Calculated properties

Formula  Symmetry  Case  Functional  Remark  Result
one Au atom on free-standing pristine monolayer 1H-WS2  -  -  HSE06+rVV10 on r2SCAN+rVV10 geometries  the same calculation in r2SCAN+rVV10 missed its lab check  E$_{b}$ at the lowest-energy site, relative to the free atom (positive = bound) 0.73 eV; E$_{TS}$ − E$_{free}$ atom for penetration through the sheet 6.15 eV
one Zn atom on free-standing monolayer 1T-ZrS2 with one S vacancy in the upper face  -  -  HSE06+rVV10 on r2SCAN+rVV10 geometries  the same calculation in r2SCAN+rVV10 missed its lab check  E$_{b}$ at the lowest-energy site, relative to the free atom (positive = bound) 1.08 eV; E$_{TS}$ − E$_{free}$ atom for penetration through the sheet 0.78 eV; energy of the most strongly bound site measured from the adatom state on the pristine sheet -1.01 eV; energy change from an adatom on the pristine sheet to the transition state for crossing the sheet 0.86 eV
Mg atom adsorbed on free-standing graphene containing a divacancy with 4 O-for-C substitutions around its edge  -  -  rev-vdW-DF2 on r2SCAN+rVV10 geometries  the same calculation in r2SCAN+rVV10 missed its lab check  E$_{b}$ at the lowest-energy site, relative to the free atom (positive = bound) 0.36 eV; energy of the most strongly bound site measured from the adatom state on the pristine sheet -0.20 eV
Al  #225  substitutional-interstitial Mn-O pair (Mn on the Al site), supercell, N$_{sites}$ = 108  RPBE on rescaled r2SCAN geometries  not checked against measurements; takes r2SCAN's k-mesh correction, which is too large for this functional; may not be converged with the k-mesh  E$_{bind}$ for the most energetically favourable geometry found (positive if bound) 0.051 eV